With rev-vdW-DF2, we obtain for Sc(C2H5)Br2 on Al/Sc-terminated Al3Sc(111) a nearest surface Al distance from adsorbate Sc of 2.81 Å, a shortest bond between an Sc atom of the adsorbate and an Sc atom of the surface of 3.51 Å, a nearest surface Sc distance from adsorbate Br of 2.72 Å, a nearest surface Sc distance from adsorbate C of 2.56 Å, a nearest surface Sc distance from adsorbate H of 2.24 Å and a longest Sc–Br bond in the adsorbed species of 2.72 Å.